Calculated properties

| Compound | Method | Remark | Highest-frequency Γ mode without LO–TO splitting [cm⁻¹] | experiment |
|---|---|---|---|---|
| magnetite (Fe3O4) | RPBE | without LO-TO splitting | 581 | highest zone-centre phonon 664.9 cm⁻¹ (magnetite, A1g Raman mode, Lorentzian fit, Raman spectroscopy) |